DFT results

According to r2SCAN, averaged at 300 K, rhombohedral Ga₂GeMgO₆ in R3, No. 146 has an average hole effective mass of 2.66 m_e. At the r2SCAN+rVV10 level, tetragonal CdRb₂SnTe₄ in I4̄2m, No. 121 shows a Brillouin figure (n⁷p²/ρv)_max of 2092 10⁻⁹ m² s/kg, a pressure coefficient of the mean refractive index of 72.68 10⁻³ per GPa, a maximum stress-optic coefficient of 74.59 per TPa and a max. AOFM for longitudinal acoustic waves of 160.84 10⁻¹⁵ s³/kg. At the DFT-r2SCAN level, hexagonal CFHgO₃Rb in P6̄, No. 174 shows an average volume per atom of 16.0 Å^3/atom. At the r2SCAN+rVV10 level, tetragonal AgCl₅K₄ in I4, No. 79 shows a total magnetic moment per atom of 0.00 μB/atom. According to r2SCAN+rVV10, CdZn2PBr3 in Pm has a crystal density of 4.52 g/cm3, a formation energy with respect to competing phases of 23 meV atom⁻¹ and a cohesive energy Ec of 2.54 eV/atom. According to r2SCAN with the coupling to phonons, orthorhombic Al₃Zr₂ in Fdd2, No. 43 has a r2SCAN Sommerfeld coefficient of 7.62 mJ/(mol K²). According to DFT-HSE06, hexagonal As₂Ne in P6₃/mmc, No. 194 has a calculated electronic band gap of 2.21 eV. According to DFT-HSE06, monoclinic Cu₄LiTe₄Y in P2/m, No. 10 has a calculated electronic band gap of 0.97 eV.